Q: What does r2SCAN meta-GGA give for Rh5Ga4Al (space group P4/mmm)?
A: The colour CIELAB (L*) is 73, the colour CIELAB (a*) is -2, the colour CIELAB (b*) is -2 and the colour CIELAB (C*) is 3.

Q: What does r2SCAN meta-GGA give for YMg3Ag2 (space group P6/mmm)?
A: The colour CIELAB (L*) is 81, the colour CIELAB (a*) is -1, the colour CIELAB (b*) is 0.00 and the colour CIELAB (C*) is 1.

Q: What does r2SCAN+rVV10 give for orthorhombic InSb₃ (space group Cmcm, no. 63)?
A: The colour CIELAB (L*) is 88, the colour CIELAB (a*) is 1, the colour CIELAB (b*) is -2 and the colour CIELAB (C*) is 2.

Task: estimate the r2SCAN meta-GGA result for monoclinic Mg₄AgGa (space group C2/m, no. 12).
Answer: colour CIELAB (L*) 93, colour CIELAB (a*) 1, colour CIELAB (b*) -1 and colour CIELAB (C*) 1

Q: What does r2SCAN meta-GGA give for YPt2Ag (space group I4/mmm)?
A: The colour CIELAB (L*) is 81, the colour CIELAB (a*) is -1, the colour CIELAB (b*) is 4 and the colour CIELAB (C*) is 4.

Task: estimate the r2SCAN meta-GGA result for V4CrRu3 (space group Pmmm).
Answer: colour CIELAB (L*) 83, colour CIELAB (a*) -2, colour CIELAB (b*) -1 and colour CIELAB (C*) 2

Q: What does r2SCAN meta-GGA give for tetragonal Ta₃Pd₇Au₂ (space group I4/mmm, no. 139)?
A: The colour CIELAB (L*) is 78, the colour CIELAB (a*) is -1, the colour CIELAB (b*) is 0.00 and the colour CIELAB (C*) is 1.

Task: estimate the r2SCAN meta-GGA result for La3Zn9Al2 (space group Immm).
Answer: colour CIELAB (L*) 84, colour CIELAB (a*) -2, colour CIELAB (b*) -1 and colour CIELAB (C*) 2

Task: estimate the r2SCAN meta-GGA result for rhombohedral Ta₇Mo (space group R-3m, no. 166).
Answer: colour CIELAB (L*) 74, colour CIELAB (a*) 2, colour CIELAB (b*) 0.00 and colour CIELAB (C*) 2

Q: What does r2SCAN meta-GGA give for La6Ru2Au (space group C2/m)?
A: The colour CIELAB (L*) is 80, the colour CIELAB (a*) is -1, the colour CIELAB (b*) is 2 and the colour CIELAB (C*) is 2.

Task: estimate the r2SCAN meta-GGA result for hexagonal Hf₄GaAlC₂ (space group P-6m2, no. 187).
Answer: colour CIELAB (L*) 74, colour CIELAB (a*) 2, colour CIELAB (b*) 5 and colour CIELAB (C*) 5

Q: What does r2SCAN meta-GGA give for hexagonal SrMg₂In₃ (space group P6₃/mmc, no. 194)?
A: The colour CIELAB (L*) is 90, the colour CIELAB (a*) is 1, the colour CIELAB (b*) is 1 and the colour CIELAB (C*) is 1.